Calculated properties

HISS predicts that oxygen vacancy (V_O) close to the interface between amorphous La2O3 and amorphous HfO2 (in a-La2O3 2.3 Å from interface 1, at a site bound to 4 La, Fermi energy at the a-La2O3 valence-band edge, against the isolated O2 molecule) (remark: one site in one model; not checked against measurements) has a formation energy for a defect charge of 0 of 6.20 eV and a formation energy for a defect charge of -1 of 10.78 eV. HSE06 on r²SCAN geometries gives an In atom (bonded to 6 O; 3.37 Å from the defect) at interstitial H (charge -1; as H on metal; nearest metals Ga at 1.8 Å, In at 2.0 Å, In at 2.7 Å, Ga at 3.2 Å and In at 3.4 Å) in amorphous ternary oxide containing indium and gallium in a mole ratio of 1 to 2 (remark: such values missed their lab check, which had only other elements; a learned potential made the glass; usually not the lowest form at this charge) a ¹¹⁵In quadrupolar coupling constant C_Q of -153 MHz. ωB97M-V/SMD//B3LYP-D4 with 12 explicit outer waters and a learned potential's vibrations predicts that the aqueous conversion of [Bi(C6H4O7)(H2O)3]⁻ (pentagonal pyramidal, singlet, ligand bound by 1 alcohol O and 2 carboxyl O) to [Bi(C6H4O7)(H2O)3]⁻ (octahedral, singlet, ligand bound by 1 alcohol O and 2 carboxyl O) (ligand, in any protonation state: citrate) (remark: not checked against measurements; unsure by about 10 kJ/mol) has a standard free energy change ΔG° at 25 °C of 22.0 kJ/mol. HSE06-D3(BJ)//r²SCAN+rVV10 gives the reaction Hf(NMe2)2* + F* + HNMe2(g) → Hf(NMe2)3* + HF(g) at a top Hf atom (originally bonded to 6 F) on glassy HfOF2 (1.39 nm² surface cell) (remark: not checked against measurements; one site of one small amorphous model) a reaction energy of ligand uptake of 1.11 eV. CCSD(T)//ωB97X-D3(BJ) gives gaseous GaCl2(OiPr) (name: dichloro(isopropoxo)gallium) (remark: not checked against measurements) an IE_v of 10.61 eV, an EA_vert of 0.16 eV, an EA_adiab of 1.47 eV and an E(neutral) − E(anion) at the anion's equilibrium geometry of 2.99 eV. LAK on r²SCAN geometries predicts that an O atom (bonded to 2 In and 2 Zn at 2.06 to 2.20 Å) in amorphous In-Ga-Zn oxide (In:Ga:Zn = 5:1:6) (defect-free, quenched sample 5) (remark: such values missed their lab check; a learned potential made the glass) has a C_Q(¹⁷O) of 4.48 MHz. rev-vdW-DF2 predicts that H2O2* → OOH* + H* on Cp-precovered Mo(110) (2.3 Cp/nm²) (surface cell area 1.75 nm²) (remark: this method missed its lab check on clean surfaces' barriers; only an estimate, as no saddle converged; a reactant or product has no intact minimum; the clean surface's cell may differ in width; the clean surface's value is doubtful) has a coverage-induced shift of the transition-state energy from its clean-surface value, both relative to the gas phase of -0.72 eV. HSE06 ΔSCF on r²SCAN geometries predicts that an In atom (with a share of the trapped electrons; neighbours O at 2.11, 2.25 and 2.30 Å; nearest metal Zn at 2.88 Å; 2.44 Å from the defect) at interstitial H (charge -1; as a hydroxyl; nearest metals Zn at 2.3 Å, In at 2.4 Å, Zn at 2.5 Å, Zn at 2.6 Å and In at 3.1 Å) in amorphous ternary oxide containing indium and zinc in a mole ratio of 1 to 2 (remark: not checked against measurements; a learned potential made the glass; it may ionize in a larger cell; metals trap two of the electrons, and in HSE06 such forms are almost never as stable as charge +1; includes a lasting rearrangement of the glass; without the cell's charged background, about 0.2 eV higher per unit of positive charge) has a ΔBE(In 3d) relative to the In mean in the defect-free film of -0.59 eV.